First-principles data

According to r2SCAN, the (10-10) surface plane of YbZnSn (P6₃mc, #186) (thickness t = 4.0 Å) has a γ_surf of 1.1 J m-2. According to PBEsol, the (010) surface of K2PbSSe (P21/m) (8.6 Å film) has a γ_surf of 0.2 J m-2. At the vdW-DF level, the (010) surface plane of IrNi₅ (Cm, #8) (thickness t = 7.6 Å) (remark: doubtful: it includes the strain energy of another functional's geometry) shows a γ_surf of 2.3 J m-2. At the LDA level, the (001) surface plane of KNO₂ (P2₁/c, #14) (thickness t = 6.7 Å) (remark: doubtful: it includes the strain energy of another functional's geometry) shows a γ_surf of 0.2 J m-2. According to SevenNet-0 (machine-learned potential), the (100) surface plane of Mg₂Cd₃STe₄ (Imm2, #44) (thickness t = 4.5 Å) has a γ_surf of 0.2 J m-2. According to HSE06, the (110) surface plane of Hf₂Au₃ (I4/mmm, #139) (thickness t = 9.8 Å) (remark: doubtful: it includes the strain energy of another functional's geometry) has a γ_surf of 1.4 J m-2. At the PBEsol level, the (11-20) surface plane of RaRhF₆ (R-3m, #166) (thickness t = 7.6 Å) shows a γ_surf of 0.2 J m-2. According to PBEsol+D3(BJ), the (001) surface of MgH2OCl2 (Pnma) (11.3 Å film) (remark: doubtful: it includes the strain energy of another functional's geometry) has a γ_surf of 1.0 J m-2. According to PBEsol, the (100) surface plane of ScHfCu (P4/nmm, #129) (thickness t = 7.8 Å) has a γ_surf of 1.9 J m-2. At the PBEsol level, the (311) surface plane of face-centered cubic Ag (thickness t = 15.9 Å) shows a γ_surf of 1.2 J m-2. Measurements on Ag (Fm-3m) find a mean surface energy of 1.13 J/m². According to MACE-MPA-0+D3(BJ) (machine-learned potential), the (100) surface plane of Bi₂S₂Se (Immm, #71) (thickness t = 12.2 Å) (remark: doubtful: the cells may differ in a second way, such as a distortion that only some of them made, so their differences needn't come from the stated change) has a γ_surf of 0.5 J m-2. According to PBEsol, the (110) surface plane of full-Heusler Co₂MnGa (thickness t = 6.0 Å) has a γ_surf of 2.5 J m-2. According to SCAN+rVV10, the (010) surface of IrSb2 (P21/c) (6.6 Å film) (remark: doubtful: it includes the strain energy of another functional's geometry) has a γ_surf of 1.3 J m-2. According to HISS, the (0001) surface of AsTe2 (P-3m1) (10.9 Å film) (remark: doubtful: it includes the strain energy of another functional's geometry) has a γ_surf of 0.2 J m-2. According to PET-MAD-S 1.6 (machine-learned potential), the (010) surface plane of Y₆C₂N (C2/m, #12) (thickness t = 3.5 Å) has a γ_surf of 1.1 J m-2. According to r2SCAN, the (110) surface plane of CoNiZn₂ (Fm-3m, #225) (thickness t = 4.0 Å) (remark: doubtful: it includes the strain energy of another functional's geometry) has a γ_surf of 1.4 J m-2.